Simulation summary

Crystal	Symmetry	System	Method	Remark	Result
Ag2 In1 Y1	-	thin film exposing the (110) face, ~10 Å thick	SCAN+rVV10	-	density of states within about 0.2 eV of the Fermi level 0.499 states/eV per atom
Ir1 Rh5 Ti2	I4/mmm, no. 139	-	PET-MAD-S 1.6 (machine-learned potential)	-	bulk modulus 222 GPa
Cl2 Pb1	-	thin film exposing the (001) face, ~9 Å thick	HSE06@PBE	-	electron affinity 3.08 eV
Fe1 Ge1 Ta1	P63mc, no. 186	-	r2SCAN	-	volume 14.7 Å³ per atom
S2 Se1 Te5 V2 W2	Cm, no. 8	-	r2SCAN+D3(BJ)	-	density of states within about 0.4 eV of the Fermi level 0.481 states/eV per atom
Sr2Zn3	Cmce	(110) surface, 9.9 Å film	r2SCAN-L	doubtful: it includes the strain energy of another functional's geometry	surface energy 0.57 J/m²
γ′-TaCo3	-	substitutional Fe on the Ta site, site fraction 1/8	PBEsol+DMFT	-	largest lasting moment of a d shell in the paramagnet 2.145 μB; largest instantaneous moment of a d shell 2.538 μB
Ag1 Pd1 Sc2 (110)	P4/mmm, no. 123	thickness t = 11.7 Å	HSE06	doubtful: it includes the strain energy of another functional's geometry	surface energy 1.24 J/m²